DFT results

compound  space group  theory  result
MoTa3S6  P6_322  DFT (r2SCAN)  stiffness matrix element C11 231 GPa; stiffness matrix element C12 63.4 GPa; stiffness matrix element C13 65.4 GPa; stiffness matrix element C33 206 GPa; stiffness matrix element C44 89.3 GPa
VCo5Ga4  P4/mmm  DFT (r2SCAN)  number of 4p electrons per gallium atom in filled states 2.4; occupied Ga 4p band center relative to the Fermi level -4.51 eV